Computed values

| formula | case | functional | remark | log₁₀ of the pseudo-first-order rate constant per bond in s⁻¹, in equilibrium with gas at 1 bar and 25 °C |
|---|---|---|---|---|
| amorphous phase of La2Si2O7 | reaction Si-O + H2S → Si-SH + H-O of one molecule with one Si-O bond, attack on Si bonded to 4 O, cleaving one typical 1.66 Å bond to O that bridges 2 Si at 118° | transition-state theory on r²SCAN+rVV10 | not checked against measurements; a learned potential made the glass; other bonds change too; may be several orders of magnitude too high; the search is unsure in glasses with a metal; the highest of 2 saddles; rough, as the saddle's unstable mode wasn't resolved; a higher saddle may lie on the way; no tunnelling or back reaction | -39.4 |
| amorphous phase of Hf2Si2O5N2 | reaction Hf-O + NH3 → Hf-NH2 + H-O of one molecule with one Hf-O bond, at one 2.03 Å bond taken as typical, where the attacked hafnium bonds to 5 O and 1 N and the departing oxygen to 1 Si and 2 Hf, making angles of 84° and 131° with the bond | transition-state theory on r²SCAN+rVV10 | not checked against measurements; a learned potential made the glass; other bonds change too; may be several orders of magnitude too high; the search is unsure in glasses with a metal; the attacked bond doesn't fully break; no tunnelling or back reaction | -27.6 |